Simulation summary

When one NH3 molecule in normal-density SiO2 continuous random network generated by bond switching is calculated with transition-state theory on r2SCAN+rVV10 (remark: not checked against measurements; the glass is a bond-switching model; uncertain by an order of magnitude or more; a real film may be far more permeable; in some cells a lower path may be missing), the log10 of the permeability in mol/(m s Pa) (dilute gas, 200 °C, median over 5 cells) is -20.8, the log10 of the permeability in mol/(m s Pa) (dilute gas, 400 °C, median over 5 cells) is -19.2 and the log10 of the permeability in mol/(m s Pa) (dilute gas, 900 °C, median over 5 cells) is -17.7.
We ran transition-state theory on r2SCAN+rVV10 on one Ar atom in amorphous SiOCN containing 11 atomic percent hydrogen (modeled as Si40O40N18C10H14) (remark: not checked against measurements; the glass is a bond-switching model; may hold only below about 10^5 Pa; uncertain by an order of magnitude or more; a real film may be far more permeable) and found that its log10 of the permeability in mol/(m s Pa) (dilute gas, 25 °C, median over 5 cells) is -32.1.
We ran transition-state theory on r2SCAN+rVV10 on one Ne atom in hydrogenated amorphous SiC with 42 atomic percent hydrogen (simulated as Si40C44H60) (in one cell's bottleneck window, ringed by 11 silicon and 11 carbon atoms, centered 1.62 Å from the nearest atom of the unperturbed matrix, closest approach 2.01 Å between neon and hydrogen) (remark: not checked against measurements; the glass is a bond-switching model; uncertain by an order of magnitude or more; a real film may be far more permeable) and found that its log10 of the permeability in mol/(m s Pa) (that cell's, dilute gas, 25 °C) is -28.8, its log10 of the permeability in mol/(m s Pa) (that cell's, dilute gas, 200 °C) is -23.3 and its log10 of the permeability in mol/(m s Pa) (that cell's, dilute gas, 400 °C) is -20.4.
We ran transition-state theory on r2SCAN+rVV10 on one NH3 molecule in amorphous sp²-BN (single-cell bottleneck in a ring containing 6 boron and 6 nitrogen atoms, center-to-nearest-atom distance 1.88 Å in the pristine glass, closest approach 1.82 Å between H and N) (remark: not checked against measurements; the glass is a bond-switching model; may hold only below about 10^-11 Pa; for the intact gas, which may also react with the glass; a lower path may be missing; uncertain by an order of magnitude or more; a real film may be far more permeable) and found that its log10 of the permeability in mol/(m s Pa) (that cell's, dilute gas, 25 °C) is -71.0.
We ran transition-state theory on r2SCAN+rVV10 on one Ar atom in amorphous phase of Si3N4 (bottleneck site of one supercell, within a ring formed by 5 Si and 5 N atoms, centred 2.03 Å from the closest atom of the undistorted network, shortest contact Ar···Si = 2.40 Å) (remark: not checked against measurements; a learned potential made the glass; bonds of the glass change; uncertain by an order of magnitude or more; a real film may be far more permeable) and found that its log10 of the permeability in mol/(m s Pa) (that cell's, dilute gas, 25 °C) is -129.3, its log10 of the permeability in mol/(m s Pa) (that cell's, dilute gas, 200 °C) is -86.9, its log10 of the permeability in mol/(m s Pa) (that cell's, dilute gas, 400 °C) is -65.4 and its log10 of the permeability in mol/(m s Pa) (that cell's, dilute gas, 900 °C) is -43.7.
We ran transition-state theory on r2SCAN+rVV10 on one Ar atom in x = 1.75 composition of a-SiOₓ modeled by Si40O70 (single-cell bottleneck in a ring containing 7 silicon and 7 oxygen atoms, center-to-nearest-atom distance 1.96 Å in the pristine glass, closest approach 2.60 Å between Ar and O) (remark: not checked against measurements; the glass is a bond-switching model; may hold only below about 10^5 Pa; uncertain by an order of magnitude or more; a real film may be far more permeable) and found that its log10 of the permeability in mol/(m s Pa) (that cell's, dilute gas, 25 °C) is -33.8.
We ran transition-state theory on r2SCAN+rVV10 on one NO molecule in Si30C10O55H30 model of organosilicate glass (SiCOH) with a methyl-to-silicon ratio of 1:3 (at the limiting aperture of a single model cell, centered 2.06 Å from the closest atom of the undeformed glass, with a nearest contact of 2.42 Å from diffusant N to network H) (remark: not checked against measurements; the glass is a bond-switching model; the search can miss sites where the gas takes an electron or reacts; the gas only turns or shifts at the saddle; the top is approximate, as no saddle converged; uncertain by an order of magnitude or more; a real film may be far more permeable) and found that its log10 of the permeability in mol/(m s Pa) (that cell's, dilute gas, 25 °C) is -18.7, its log10 of the permeability in mol/(m s Pa) (that cell's, dilute gas, 200 °C) is -17.4 and its log10 of the permeability in mol/(m s Pa) (that cell's, dilute gas, 400 °C) is -16.6.
When one CO2 molecule in organosilica glass (SiCOH) with Si:CH3 = 3:2 (model composition Si27C18O45H54) is calculated with transition-state theory on r2SCAN+rVV10 (remark: not checked against measurements; the glass is a bond-switching model; uncertain by an order of magnitude or more; a real film may be far more permeable; in some cells one of the path's saddles is unconfirmed, so the barrier may be too low, or a lower path may be missing, or what the saddle joins is unconfirmed, or the top is approximate, as no saddle converged), the log10 of the permeability in mol/(m s Pa) (dilute gas, 25 °C, median over 5 cells) is -15.4, the log10 of the permeability in mol/(m s Pa) (dilute gas, 200 °C, median over 5 cells) is -15.2 and the log10 of the permeability in mol/(m s Pa) (dilute gas, 400 °C, median over 5 cells) is -15.1.
When one CO2 molecule in hydrogenated amorphous Si network (H12Si108) in which 10% of the atoms are H is calculated with transition-state theory on r2SCAN on r2SCAN+rVV10 geometries (remark: not checked against measurements; a learned potential made the glass; for the intact gas, which may also react with the glass; may be too low, as a cell with no path isn't counted; uncertain by an order of magnitude or more; a real film may be far more permeable), the log10 of the permeability in mol/(m s Pa) (dilute gas, 25 °C, median from one cell) is -46.8, the log10 of the permeability in mol/(m s Pa) (dilute gas, 200 °C, median from one cell) is -35.4 and the log10 of the permeability in mol/(m s Pa) (dilute gas, 400 °C, median from one cell) is -29.5.
When one HCl molecule in amorphous hydrogenated carbon (a-C:H) containing 36 at.% hydrogen (C96H54 model) is calculated with transition-state theory on rev-vdW-DF2 on r2SCAN+rVV10 geometries (remark: not checked against measurements; the glass is a bond-switching model; for the intact gas, which may also react with the glass; uncertain by an order of magnitude or more; a real film may be far more permeable; in some cells a lower path may be missing), the log10 of the permeability in mol/(m s Pa) (dilute gas, 200 °C, median over 5 cells) is -39.5 and the log10 of the permeability in mol/(m s Pa) (dilute gas, 400 °C, median over 5 cells) is -32.2.
We ran transition-state theory on r2SCAN+rVV10 on one Ne atom in amorphous SiBCN with 8% H (modelled as Si28B24N54C8H10) (at one cell's bottleneck, in a ring of 4 Si, 3 B and 7 N atoms, centred 1.85 Å from the nearest atom of the undisturbed glass, closest contact Ne to N 2.25 Å) (remark: not checked against measurements; the glass is a bond-switching model; uncertain by an order of magnitude or more; a real film may be far more permeable) and found that its log10 of the permeability in mol/(m s Pa) (that cell's, dilute gas, 25 °C) is -41.3, its log10 of the permeability in mol/(m s Pa) (that cell's, dilute gas, 200 °C) is -31.3 and its log10 of the permeability in mol/(m s Pa) (that cell's, dilute gas, 400 °C) is -26.2.
When one NO molecule in non-crystalline SiCN hydrogenated to 21 at.% H (cell formula Si46N32C26H28) is calculated with transition-state theory on r2SCAN+rVV10 (remark: not checked against measurements; the glass is a bond-switching model; the search can miss sites where the gas takes an electron or reacts; for the intact gas, which may also react with the glass; may be too low, as a cell with no path isn't counted; uncertain by an order of magnitude or more; a real film may be far more permeable; in some cells the gas reacts beyond the saddle), the log10 of the permeability in mol/(m s Pa) (dilute gas, 25 °C, median over 3 cells) is -31.6, the log10 of the permeability in mol/(m s Pa) (dilute gas, 200 °C, median over 3 cells) is -25.7 and the log10 of the permeability in mol/(m s Pa) (dilute gas, 400 °C, median over 3 cells) is -22.7.
We ran transition-state theory on r2SCAN+rVV10 on one Ne atom in H-free amorphous silicon oxycarbide with 9 at.% C (Si42C10O64 model) (single-cell bottleneck in a ring containing 9 silicon and 9 oxygen atoms, center-to-nearest-atom distance 2.44 Å in the pristine glass, closest approach 2.49 Å between Ne and O) (remark: not checked against measurements; the glass is a bond-switching model; uncertain by an order of magnitude or more; a real film may be far more permeable) and found that its log10 of the permeability in mol/(m s Pa) (that cell's, dilute gas, 25 °C) is -14.5, its log10 of the permeability in mol/(m s Pa) (that cell's, dilute gas, 200 °C) is -14.2, its log10 of the permeability in mol/(m s Pa) (that cell's, dilute gas, 400 °C) is -14.0 and its log10 of the permeability in mol/(m s Pa) (that cell's, dilute gas, 900 °C) is -13.7.
When one Cl2 molecule in fluorosilicate glass (SiOF) with 7% F (modelled as Si36F8O68) is calculated with transition-state theory on rev-vdW-DF2 on r2SCAN+rVV10 geometries (remark: not checked against measurements; the glass is a bond-switching model; uncertain by an order of magnitude or more; a real film may be far more permeable), the log10 of the permeability in mol/(m s Pa) (dilute gas, 200 °C, median over 5 cells) is -28.0, the log10 of the permeability in mol/(m s Pa) (dilute gas, 400 °C, median over 5 cells) is -24.4 and the log10 of the permeability in mol/(m s Pa) (dilute gas, 900 °C, median over 5 cells) is -20.7.
When one Ne atom in amorphous SiO2 (OH/Si = 1/6, modeled as Si36O75H6) is calculated with transition-state theory on PBE0-D3(BJ) on r2SCAN+rVV10 geometries (remark: not checked against measurements; the glass is a bond-switching model; uncertain by an order of magnitude or more; a real film may be far more permeable; in some cells the top is approximate, as no saddle converged), the log10 of the permeability in mol/(m s Pa) (dilute gas, 25 °C, median over 5 cells) is -21.4, the log10 of the permeability in mol/(m s Pa) (dilute gas, 200 °C, median over 5 cells) is -18.6 and the log10 of the permeability in mol/(m s Pa) (dilute gas, 400 °C, median over 5 cells) is -17.1.
We ran transition-state theory on rev-vdW-DF2 on r2SCAN+rVV10 geometries on one H2 molecule in amorphous phase of TiO2 (remark: not checked against measurements; a learned potential made the glass; for the intact gas, which may also react with the glass; uncertain by an order of magnitude or more; a real film may be far more permeable; in some cells a lower path may be missing) and found that its log10 of the permeability in mol/(m s Pa) (dilute gas, 25 °C, median over 5 cells) is -40.9, its log10 of the permeability in mol/(m s Pa) (dilute gas, 200 °C, median over 5 cells) is -30.9 and its log10 of the permeability in mol/(m s Pa) (dilute gas, 400 °C, median over 5 cells) is -25.8.